PET-OMat-S (machine-learned potential) predicts that Nb₁₀SnPb (C2/m) has a bulk modulus K of 156 GPa.

SCAN predicts that Zn3Al5 (Cmmm) has a V/N of 15.4 Å³ per atom.

PBEsol gives ordered KVBr₂.₅Cl₀.₅ (Amm2) (lattice fixed to that of Rb₂V₂Br₅Cl) a largest atomic spin magnetic moment of 2.519 Bohr magnetons.

PET-OMat-S (machine-learned potential) gives Mn₂CdSi (P4/mmm) a G_VRH of 28.31 GPa, a VRH-averaged elastic modulus E of 78.46 GPa, a C11 of 198.9 GPa, a C12 of 67.79 GPa, a C13 of 98.49 GPa and a C33 of 121.9 GPa.

r²SCAN+D3(BJ) gives ordered Zr₁.₅Ti₀.₅PSe₂ (Pm) (remark: without LO-TO splitting) a maximum zone-center phonon frequency (no LO-TO splitting) of 385 cm^-1.

HSE06 gives β-zirconium monosilicide (remark: doubtful) a mean magnitude of the group velocity on the Fermi surface of 5.728 10⁵ m/s.

HSE06 predicts that ordered Ga₀.₅Al₀.₅As₀.₇₅Sb₀.₂₅ (Cmm2) has a frequency of the lowest Γ-point optical mode (negative values denote imaginary frequencies) of 72.61 cm^-1.

HSE06 predicts that MgCd4Se5 (R3m) (-2.4% biaxial strain in the (0001) plane) (remark: without LO-TO splitting) has a maximum zone-center phonon frequency (no LO-TO splitting) of 310 cm^-1.

HSE12s gives Cs₂Hg₃Sn₂S₈ (P1̄) a calculated min. direct gap of 2.865 eV.

LDA gives Ti₅Pd (Cmmm) an electronic density of states near the Fermi level (within about 0.2 eV) of 1.407 states/eV per atom.

DD-r²SCANH+SOC gives K₃NbS₄ (I4̄3m) (lattice fixed to that of Tl₃NbS₄) a calculated min. direct gap of 4.123 eV.

MACE-MPA-0 (machine-learned potential) predicts that Ta2CoRu5 (I4/mmm) (at 1.5 GPa) has a V/N of 14.4 Å³ per atom.

HISS gives ordered Cs₀.₅K₀.₅Na₀.₇₅Li₀.₂₅Te (Fmm2) (remark: doubtful: it includes the strain energy of another functional's geometry) an excess enthalpy over a mechanical mixture of P4mm CsKNa₂Te₂ and P4mm CsKLi₂Te₂ of 9.174 meV atom⁻¹.

CHGNet 0.3.0 (machine-learned potential) predicts that TiFe2Co2Au (Imm2) has a frequency of the lowest Γ-point optical mode (negative values denote imaginary frequencies) of -81.63 cm^-1.

LDA predicts that Ca4SeTe3 (Cmmm) (remark: doubtful) has a conduction-band effective mass of 0.32 m₀.

PBE0 predicts that BeZnS₂ (P4̄m2) (ε_biax = -1.5% in the (001) plane) has a calculated min. direct gap of 4.978 eV.

LDA+SOC gives LaAuSe2 (Pnnm) a calculated Eg of 1.30 eV.

HSE06 gives Mg2Hg3S4Te (R3m) a calculated min. direct gap of 0.438 eV and a hole effective mass (harmonic mean over directions) of 0.396 m₀.

BEEF-vdW predicts that LaIn₂BiTe₄ (P2/m) (ε_biax = +1.2% in the (001) plane) has a V/N of 38.3 Å³ per atom.

PET-MAD-S 1.6 (machine-learned potential) gives KAlSiO₄ (I4̄) a C44 of 1.71 GPa and a Hill-averaged Poisson ratio of 0.394.

mTASK gives AgZn₂I₅ (P1) (at 4.5 gigapascals) a calculated Eg of 3.24 eV.

PBEsol gives K₂CaCdBiSb (I2₁2₁2₁) a conduction-band effective mass of 0.08 m₀.

r²SCAN predicts that NaO₂Cl (C2/c) (remark: without LO-TO splitting) has a maximum zone-center phonon frequency (no LO-TO splitting) of 842 cm^-1.

HSE06 predicts that BaCa2SeO6 (R-3) (+2% biaxial strain in the (0001) plane) has a V/N of 14.6 Å³ per atom.